Calculated properties

Crystal; Space group; Case; Functional; Remark; Result
RbInBiH; No. 160; Te_Bi center, 1 in 8; HSE06; doubtful; "net μ_spin per cell 0.000 μB; maximum local spin moment 0.000 μB"
GaAl4N5; I4/m; Pb substituting for Ga, 1 in 4; LDA; doubtful; "net μ_spin per cell 0.470 μB; maximum local spin moment 0.118 μB"
wolframite-type NiMoO4; -; Pb_Ni center, 1 in 4; LDA; not the ground state; "net μ_spin per cell 6 μB; maximum local spin moment 1.490 μB"
VPt4Ni3; No. 139; H_i[0] center, 32-atom cell; HISS; doubtful; net μ_spin per cell 19.09 μB
CaMg6ZnO8; No. 123; Li_i[0] center, 32-atom cell; LAK; doubtful; "net μ_spin per cell 0.111 μB; maximum local spin moment 0.042 μB"
MgV2O5; Cmcm; W substituting for V, 1 in 12; r2SCAN; doubtful; net μ_spin per cell 11 μB
Ti5Co3; No. 123; W_Ti center (site 1 of 3), 1 in 20; PBEsol; doubtful; net μ_spin per cell 3.675 μB
CsLaTe2; No. 166; Bi_Te center, 1 in 14; r2SCAN; -; "net μ_spin per cell 1 μB; maximum local spin moment 0.486 μB"
MgMnAu14; No. 123; Mg_Au[0] center (site 3 of 5), 32-atom cell; HSEsol; -; "net μ_spin per cell 9.396 μB; maximum local spin moment 4.599 μB"
Cd5Hg2S6Se; No. 44; Mn_Cd center (site 3 of 5), 1 in 10; r²SCAN+rVV10; -; "net μ_spin per cell 5 μB; maximum local spin moment 4.354 μB"
MoVPt2Se8; No. 3; v_Se[0] center (site 2 of 4), 24-atom cell; rVV10; -; "net μ_spin per cell 0.000 μB; maximum local spin moment 0.000 μB"
MgAl2O4; No. 141; Ag_Al center, 1 in 8; PBEsol; doubtful: the moment doesn't fit the electron count, so bands are partly filled on this k-mesh; "net μ_spin per cell 1.503 μB; maximum local spin moment 0.530 μB"
SiO2; No. 5; Sb_Si center (site 4 of 4), 25% Sb; LDA; -; "net μ_spin per cell 1 μB; maximum local spin moment 0.397 μB"
MnB; I41/amd; -; PBEsol; -; "net μ_spin per cell 23.21 μB; maximum local spin moment 1.478 μB"
Ga4AlN3P2; No. 5; Zn_Ga center (4-fold site), 1 in 12; r²SCAN+D3(BJ); -; "net μ_spin per cell 1 μB; maximum local spin moment 0.240 μB"
In2S3; -; As substituting for S (site 3 of 3) in a sheet, 1 in 12; LDA; -; "net μ_spin per cell 1 μB; maximum local spin moment 0.830 μB"
delafossite CuAlO2; No. 166; Ta_Cu center, 6.25% Ta; r2SCAN; -; net μ_spin per cell 2 μB
MgLa3AlS7; No. 173; Br_S center (site 3 of 3), 1 in 14; HSE06; doubtful; "net μ_spin per cell 0.250 μB; maximum local spin moment 0.042 μB"
Mo2S3Te; Pmm2; Bi substituting for Mo (site 4 of 4), 1 in 8; r²SCAN+rVV10; doubtful; "net μ_spin per cell 0.371 μB; maximum local spin moment 0.100 μB"
AsSeCl; -; neutral As-on-Se antisite in a sheet, 36-atom cell; HSEsol; doubtful; net μ_spin per cell 1 μB
Ga3Al5PAs7; No. 6; V_As[0] center (site 7 of 7), 32-atom cell; DD-RSH-CAM; doubtful; "net μ_spin per cell 0.500 μB; maximum local spin moment 0.074 μB"
anti-bixbyite Mg3N2; -; Mn_Mg center, 1 in 24; r2SCAN; -; "net μ_spin per cell 5 μB; maximum local spin moment 3.975 μB"
CaBiO3; No. 146; Na_Ca center (site 2 of 2), 25% Na; DD-RSH-CAM; doubtful; "net μ_spin per cell 0.500 μB; maximum local spin moment 0.106 μB"
CaPdSeO6; No. 149; H_i[0] center, 27-atom cell; r2SCAN; -; "net μ_spin per cell 1 μB; maximum local spin moment 0.587 μB"
VN; I41md; Ni substituting for V, 1 in 18; r²SCAN-L; -; "net μ_spin per cell 0.938 μB; maximum local spin moment 0.166 μB"
K2Li2SSe; No. 99; V_K[0] center (14-fold site), 24-atom cell; LDA; doubtful; "net μ_spin per cell 0.398 μB; maximum local spin moment 0.031 μB"
Ca2Mn2O2SSe; P1; neutral Mn vacancy (9-fold site), 32-atom cell; r2SCAN; -; "net μ_spin per cell 3 μB; maximum local spin moment 3.976 μB"
PdSe6Br2; No. 2; Te_Br center, 1 in 6; LDA; doubtful; "net μ_spin per cell 0.013 μB; maximum local spin moment 0.003 μB"
Cs2LiPO4; No. 36; V_Cs[0] center (7-fold site), 32-atom cell; r2SCAN; -; "net μ_spin per cell 1 μB; maximum local spin moment 0.102 μB"
tetradymite-type Sb2SeTe2; R-3m; Mn substituting for Sb, 1 in 14; PBEsol+SOC; -; "net μ_spin per cell 4.042 μB; maximum local spin moment 3.829 μB; maximum absolute m_orb over all atomic sites 0.043 μB"
KTeOF3; No. 4; vanadium atom occupying a Te lattice site, 1 in 4; TASK; -; "net μ_spin per cell 1 μB; maximum local spin moment 1.133 μB"
Ca5As4P4; No. 12; Sn_As center, 1 in 8; HSE06; doubtful; net μ_spin per cell 1 μB